Computed values

## tetragonal Cd4SSeTe2 (P-4m2)
WC results
average electron effective mass: 0.05 m0

## N (P63/mmc), -2% biaxial strain in the (0001) plane
rev-vdW-DF2 results
average electron effective mass: 1.73 m0

## orthorhombic Au2GeSe3 (Cmc21), (100) plane strained biaxially by +1.5%
mTASK results
average electron effective mass: 0.46 m0

## triclinic strontium magnesium titanium oxide (SrMg2Ti2O7) (P1)
PBEsol results
remark: doubtful: it relaxed to a cell whose proportions differ from the given one's by over 8%
average electron effective mass: 1.82 m0

## Cd5Zn2S6Se (R3m)
AK13 results
average electron effective mass: 0.27 m0

## ilmenite CdSnO3 (R-3)
HSE06 results
average electron effective mass: 0.22 m0

## trigonal PbZn7S7Se (P3m1)
r2SCAN results
average electron effective mass: 1.03 m0

## tetragonal CIN (P4/nmm), lattice parameters set to CBrN values
r²SCAN+D3(BJ) results
average electron effective mass: 1.28 m0

## monoclinic C2H8N2 (P21/c), at a pressure of 1 GPa
HSE06+D3 results
average electron effective mass: 0.62 m0

## orthorhombic Al5GaP5As (Pmm2), [001], [010] shear strain component = +6.75%
SCAN+rVV10 results
average electron effective mass: 0.33 m0

## rhombohedral C6H18Cr2N12 (R-3)
HSE06 results
average electron effective mass: 3.05 m0

## orthorhombic Cs2GeTe2 (Ibam)
HSE06 results
remark: doubtful
average electron effective mass: 1.06 m0

## tetragonal calcium indium oxide (Ca3In2O6) (I4/mmm)
r2SCAN results
average electron effective mass: 0.34 m0

## tetragonal beryllium magnesium oxide (BeMgO2) (I-42d)
TM results
average electron effective mass: 0.40 m0

## monoclinic Ca2Ag2ZrSe4S (Cm)
BLYP results
average electron effective mass: 0.49 m0

## triclinic bismuth lead fluoride (BiPbF7) (P-1)
HISS results
average electron effective mass: 0.88 m0

## KAuH2S2 (Pm), on the lattice of RbAuH2S2
PBEsol results
average electron effective mass: 0.23 m0

## trigonal ruthenium silver fluoride (RuAgF6) (P-31c)
r2SCAN results
average electron effective mass: 3.53 m0

## tetragonal Ca3BeN2O (P4/mmm)
HSE06 results
average electron effective mass: 0.37 m0

## monoclinic C16H12Se2 (P21)
HSE06+D3 results
remark: doubtful
average electron effective mass: 9.21 m0

## cubic cesium sodium antimonide (CsNa2Sb) (Fm-3m)
PBEsol results
average electron effective mass: 0.27 m0

## monoclinic In3GaAl2Sb5P (Cm)
LAK results
average electron effective mass: 0.05 m0

## CsRbMg2Bi2 (P4mm)
PBEsol results
average electron effective mass: 0.07 m0

## scheelite SrWO4 (I41/a), +4.5% shear strain between [001] and [100]
r2SCAN results
average electron effective mass: 3.04 m0

## tetragonal aluminum hydride (Al5H9) (I4mm)
rev-vdW-DF2 results
average electron effective mass: 0.76 m0

## rhombohedral Al2AsSb (R3m)
LAK results
remark: doubtful
average electron effective mass: 0.21 m0

## orthorhombic yttrium lutetium tantalum oxide (YLu2TaO7) (Cmcm)
PBEsol results
average electron effective mass: 1.09 m0

## orthorhombic yttrium gallium oxide (Y3GaO6) (Cmc21), (001) plane strained biaxially by -1%
HSE06 results
average electron effective mass: 0.46 m0

## monoclinic Sr2AuSbO6 (C2/m)
r2SCAN results
remark: doubtful: two programs disagree under PBEsol
average electron effective mass: 3.47 m0

## trigonal zirconium tin sulfide (Zr2SnS6) (P-3m1)
AK13 results
average electron effective mass: 0.82 m0

## monoclinic hafnium silver zinc fluoride (Hf2Ag2ZnF14) (C2/m), at a pressure of 7.5 GPa
r2SCAN results
average electron effective mass: 1.73 m0

## orthorhombic magnesium beryllium nickel oxide (Mg5BeNiO8) (Immm)
r2SCAN results
average electron effective mass: 0.96 m0